DFT results

gaseous HONO⁻, doublet, anion of: nitrous acid
functional: ωB97X-D3(BJ)
sum of Hirshfeld atomic charges in the OH group: -0.33 e
Hirshfeld atomic charge of N: -0.24 e
Hirshfeld charge of the O atom with no attached H: -0.43 e
integrated spin density on the OH fragment (Hirshfeld partitioning): 0.05
Hirshfeld ρ$_{s}$(N): 0.61
Hirshfeld spin density on the oxygen bearing no hydrogen atoms: 0.34

gaseous NH2OH, name: hydroxylamine
functional: ωB97X-D3(BJ)
sum of Hirshfeld atomic charges in the OH group: -0.05 e
sum of Hirshfeld atomic charges in the NH$_{2}$ group: 0.05 e